Simulation summary

Task: estimate the the RPA on formation and cohesion (on PBEsol's orbitals) result for Ni₃SiZr₂ [P6₃/mmc] (remark: from hcp Zr).
Answer: RPA energy of formation ΔE_f -0.63 eV per atom

Q: What does HSE06 give for GeMnO₄ [I4₁md]?
A: The computed direct band gap is 2.83 eV.